First-principles data

With DFT (r2SCAN), we obtain for the BaAgSn(100) surface (space group P4/nmm) (12.2 Å thin film) a work function φ of 3.02 eV.
Calculations on a neutral interstitial hydrogen atom in Mg4Pd3 (space group R-3) (in the palladium-rich limit, using a cell of 28 atoms) with DFT (PBEsol) yield a formation energy E_f of -0.10 eV.
Calculations on a neutral H interstitial in Zr6ZnSb2 (space group P31m) (27-atom cell) with DFT (r2SCAN) yield a maximum host-atom displacement of 0.061 angstrom.
With hybrid DFT (HSE06), we obtain for Pb6Sn2Se3Te5 (space group Amm2) a theoretical largest Eg near the Fermi energy of 0.202 eV and a theoretical occupied-unoccupied gap of 0.202 eV.
With r²SCAN+D3(BJ)-ATM, we obtain for a selenium substitutional on nitrogen (site 1 of 2) in alpha-SrCN2 (space group Pnma) (1 in every 16 substituted) a M_tot per cell of 1 μ_B and a largest local magnetic moment (spin contribution) of 0.147 μ_B.
With hybrid DFT (HSE06), we obtain for the TiCoAl2(11-20) surface (space group R-3m) (4.1 Å thin film) a net spin moment of 0.79 μB/atom.
Calculations on the IrGe2(110) surface (space group Fm-3m) (8.4 Å thin film) with hybrid DFT (HSE06) yield a work function φ of 4.77 eV.
With DFT (r2SCAN), we obtain for the Cd3O2S(010) surface (space group Cc) (11.3 Å thin film) an electron affinity of 5.24 eV.
Calculations on TiAlV2C4 (space group C2/m) with DFT (LDA) (remark: doubtful: it includes the strain energy of another functional's geometry) yield an enthalpy of formation of -0.42 eV/atom.
Calculations on the Hf5Fe4Pd(101) surface (space group P4/mmm) (6.0 Å thin film) with DFT (r2SCAN) yield a work function φ of 3.93 eV.
Calculations on NaLiPdZnO4 (space group P2/m) with MACE-MPA-0 (machine-learned potential) yield a bulk modulus K of 86 GPa.
Calculations on a film, in (10-11) orientation, of Co5Te6 (t ≈ 11 Å, outermost Te atoms replaced with S) with hybrid DFT (HSE06) yield a mean density of states in a window of roughly ±0.2 eV centred on EF of 0.312 states/eV per atom.
With r²SCAN+D3(BJ), we obtain for a tantalum substitutional on titanium in Ruddlesden-Popper Sr2TiO4 (1 in every 9 substituted) (remark: doubtful) a M_tot per cell of 0.111 μ_B and a largest local magnetic moment (spin contribution) of 0.011 μ_B.
Calculations on BaAuZn2Si (space group I4mm) with DFT (PBEsol) yield a softest optical mode frequency at q = 0 (negative if unstable) of 80.62 1/cm.
Calculations on Au substituting for Zn in BaIrNiZn (space group R3m) (1 in 8) with DFT (PBEsol) yield a ΔE_sub of 0.25 eV.
With r²SCAN+rVV10, we obtain for a manganese substitutional on titanium (14-fold site) in Ti6CoGa2 (space group P-62m) (5.56% Mn substitution) a mean density of states in a window of roughly ±0.4 eV centred on EF of 0.989 states/eV per atom, a spin polarization ratio near the Fermi energy of 4.64 %, a M_tot per cell of 0.162 μ_B and a largest local magnetic moment (spin contribution) of 3.597 μ_B.